HSE gives C on S's site in free-standing monolayer SnS (puckered) (remark: such sites, shapes and spins missed their lab check) a net spin magnetic moment (q = +2) of 0.0 μ_B, a nearest-neighbor C–S distance in charge state +2 of 1.83 Å, a Bader charge of the C atom in charge state +2 of -0.81 e, a net spin magnetic moment (q = +1) of 1 μ_B, a nearest-neighbor C–S distance in charge state +1 of 1.77 Å and a Bader charge of the C atom in charge state +1 of -1.08 e. r2SCAN+rVV10 gives the reaction aniline → NHPh* + H* (by N-H scission, opening one of the surface's Si-O bonds) on α-cristobalite SiO2(101) with 4.9 Si-H per nm² (1.63 nm² cell) a H–O separation at the saddle point for the bond that forms of 1.10 Å, a N–Si separation at the saddle point for the bond that forms of 1.88 Å, a N–H separation at the saddle point for the bond that breaks of 1.41 Å, an O–Si separation at the saddle point for the bond that breaks of 1.99 Å and a TS imaginary frequency (lower bound) of 650 cm^-1. transition-state theory on optB88-vdW//r2SCAN+rVV10 gives isopropoxodimethylaluminium adsorbed on a full inhibitor layer of aniline (bound by aniline → C6H6N* + ½ H2; 1.9 per nm²), less one molecule per cell, on bare Ru(0001) slab (surface cell area 1.57 nm²) (remark: not checked against measurements; with estimated vibrations) an E_a(molecular desorption, 250 °C) in the Arrhenius rate law of 2.08 eV, a common logarithm of k_des in s⁻¹ for the molecularly adsorbed species leaving intact at 150 °C of -5.1, a common logarithm of k_des in s⁻¹ for the molecularly adsorbed species leaving intact at 250 °C of -0.4 and a common logarithm of k_des in s⁻¹ for the molecularly adsorbed species leaving intact at 350 °C of 2.8. r2SCAN-D4//ωB97X-D3(BJ) predicts that the gas-phase dissociative electron attachment e⁻ + InMe(NCO) → In(NCO)⁻ + CH3 (remark: not checked against measurements) has a thermochemical threshold at 0 K of -0.08 eV. r2SCAN+rVV10 gives the etch step HF(g) → F (on 1 In) + H (on 1 O) (HF splitting its H-F bond, starting over Zn and O) on amorphous InGaZnO4 with 6.9 OH per nm² (1.16 nm² cell) (remark: not checked against measurements; one patch of a glass that a learned potential made; the surface is metastable, as it has a lower form) an activation energy from the adsorbed state of 0.15 eV, a transition-state energy vs. reactants at infinite separation of -0.67 eV and a barrier height for the reverse reaction of 0.21 eV. transition-state theory on rev-vdW-DF2//r2SCAN+rVV10 predicts that the reaction [CH2S]H* + RuO4 → [CH2S]ORuO2(OH)* at a full inhibitor layer of methanethiol (bound by MeSH → CH3S* + ½ H2; 6.1 per nm²) on bare Cu(111) (1.48 nm² cell, gas at 10 Pa) (remark: not checked against measurements; the adsorbed precursor is ionized, so this holds only at about one per cell; with estimated vibrations) has a lg(k/s⁻¹) for the reaction starting from the adsorbed state, 250 °C of 1.9. r2SCAN+rVV10 predicts that an F atom (in C4F5; bonded to C; F-C 1.30 Å; one of 2 alike) of reacted hexafluorobutadiene (split into C4F5 (on Hf and O) and F (on Hf)) on bare, unpassivated (-111) surface of the monoclinic polymorph of HfO₂ (adsorption density 0.76 nm⁻²) (remark: other products may be lower) has a height relative to the topmost heavy atom of the surface before adsorption of 3.9 Å. PBEsol at r2SCAN's lattice predicts that the C-Te pair (C_Si–Te_Si) in Si-I (charge +1, C3v symmetry, local vibrational mode: the only one, 2-fold degenerate) has a harmonic wavenumber for a supercell of 64 lattice sites with single-k-point sampling of 734 cm^-1. GGA-PBEsol predicts that rutile-structured TiO₂ with Ti-site co-substitution of 1 Al and 1 Ta per 16-f.u. supercell (lowest arrangement found, stress-free, space group Fmmm, the ideal rutile cell's axes a ≤ b, single domain at 0 K and fixed strain) (remark: the same calculation in r2SCAN+rVV10 missed its lab check; functionals disagree over twofold along one direction; undoped rutile TiO2 comes out much too soft) has a mean zero-frequency dielectric permittivity ε(0) of 423, a static dielectric constant along a of 348, a static dielectric constant along b of 348 and a static relative permittivity along the c axis of 570. r²SCAN predicts that LaAuSb₂ (P4/nmm, No. 129) (r2SCAN-optimized geometry) (remark: without dispersion, so weakly bound layers or chains may lie too far apart) has a Fermi velocity averaged over the Fermi surface of 10.7 ×10⁵ m/s. r²SCAN predicts that an In atom (neighbours O at 2.14, 2.16, 2.17, 2.26 and 2.29 Å; H at 1.88 Å; nearest metal Zn at 3.18 Å; 1.88 Å from the defect) at an O vacancy holding two H (charge 0; as two H on metals; the missing O was bonded to 2 In and 1 Ga; nearest metals Ga at 1.8 Å, In at 2.1 Å, In at 2.4 Å, Ga at 3.4 Å and Zn at 3.5 Å) in amorphous InGaZnO_x (In/Ga/Zn molar ratio 3/1/2) (remark: not checked against measurements; a learned potential made the glass; with the core hole its sign may differ) has an initial-state In 1s binding energy relative to the average for indium in the defect-free film of -0.05 eV and an initial-state contribution to the In 1s binding energy shift, referenced to the same atom with no defect present of -0.32 eV. optB88-vdW//rev-vdW-DF2 gives the reaction AlH* → Al* + H* on the Al/Ni-terminated NiAl(110) surface (remark: the same calculation in rev-vdW-DF2 missed its lab check) an E_TS − E_IS, with the adsorbed reactant as initial state of 0.63 eV.